orthorhombic MnFe11B6 (manganese iron boride) [Fmm2, No. 42], u: 6.4, double counting: fixed, bands: pbesol, kelvin: 600 by PBEsol+DMFT at 600 K with U = 6.4 eV and a fixed double counting => magnetic ions' share of the states at the poorer edge of the gap by DMFT, taken as 0 if there is no gap or a wide band sets it 0.00 %
tetragonal Ba8Sc2Cr4Hf5V2As2O20 [P4/mmm, No. 123], double counting: following, bands: pbesol, kelvin: 600 by PBEsol+DMFT at 600 K => magnetic ions' share of the states at the poorer edge of the gap by DMFT, taken as 0 if there is no gap or a wide band sets it 0.00 %
Tc3Mn4Os [Pm], double counting: fixed, kelvin: 600 by PBEsol+DMFT at 600 K with a fixed double counting => magnetic ions' share of the states at the poorer edge of the gap by DMFT, taken as 0 if there is no gap or a wide band sets it 0.00 %
cubic CoIr7 intermetallic [Fm-3m, No. 225] by PBEsol+DMFT at 600 K with a fixed double counting => magnetic ions' share of the states at the poorer edge of the gap by DMFT, taken as 0 if there is no gap or a wide band sets it 0.00 %